Calculated properties

With r2SCAN+rVV10, we obtain for a free-standing (101) slab of tetragonal (P42/nmc) HfO2 with 5 cation layers (indexed on a 3.6 × 3.6 × 5.2 Å cell, with 4 × (O replaced by NH) on each face per 45 Å² cell) (remark: not checked against measurements; it may have no barrier to the lower form; only metastable) an E_rel with respect to the lowest minimum located for this film of 29 meV per cation.